{"formula": "Mg3ZnO4", "sg": "Pm-3m", "case": "neutral O vacancy, O-rich", "xc": "DFT (r2SCAN)", "formation energy E_f [eV]": 6.11}
{"formula": "Hf3O8Sn", "sg": "P2", "xc": "r²SCAN+rVV10", "flatness of the equilibrium crystal habit": 1.11, "area fraction of the dominant facet family in the Wulff shape [%]": 32, "equilibrium crystal shape (ECS) sphericity Ψ": 0.926}
{"formula": "O4Rb2SrZn2", "sg": "C2/m", "xc": "DFT (r2SCAN)", "atomic volume [A^3/atom]": 17.9}
{"formula": "SrBe3O4", "sg": "P-62c", "xc": "an optimally tuned hybrid (PBE-based)", "optimally tuned short-range exact-exchange fraction [%]": 32.2, "mean-square spread of the Wannier orbital chosen for optimal tuning [Å²]": 1.14}
{"formula": "O8SrV4", "sg": "C2/m", "xc": "r²SCAN+U", "remark": "the magnetic order is undecided", "largest local moment [μ_B]": 1.43, "saturation magnetisation μ_0M_s [T]": 0.39, "lowest energy among non-FM spin configurations, referenced to FM [meV per magnetic atom]": 0.0}
{"formula": "BeCdP4Si2", "sg": "I-4", "xc": "r²SCAN+rVV10", "net spin moment [Bohr magnetons per atom]": 0.00}
{"formula": "LiRuSn4", "sg": "I4/mcm", "xc": "r²SCAN+rVV10", "B_0 [GPa]": 83}
{"formula": "AgO", "sg": "P2_1/c", "case": "neutral Ag vacancy (V_Ag), Ag-rich", "xc": "DFT (r2SCAN)", "formation energy E_f [eV]": 1.40}
{"formula": "CuPS", "sg": "Pnma", "case": "(010) surface", "xc": "DFT (r2SCAN)", "surface energy σ [J m⁻²]": 0.56}
{"formula": "MoNi5", "sg": "C2/m", "xc": "DFT (r2SCAN)", "net spin moment [Bohr magnetons per atom]": 0.00}
{"formula": "Pd2Au3", "sg": "Cmcm", "xc": "DFT (r2SCAN)", "ρ [g/cc]": 16.19, "formation energy ΔE_cp relative to the most competing phases [meV per atom]": 12, "cohesive energy per atom [eV per atom]": 3.79, "density of states at the Fermi level [per eV per atom]": 0.28}
{"formula": "Co", "sg": "Fm-3m", "case": "no spin", "experiment": "Co (fcc, Fm-3m): density 8.8 g/cm³ (298 K), cohesive energy 440 kJ/mol (heat of atomization at 298 K)", "xc": "r²SCAN+rVV10", "ρ [g/cc]": 9.94, "cohesive energy per atom [eV per atom]": 4.51, "density of states at the Fermi level [per eV per atom]": 1.831}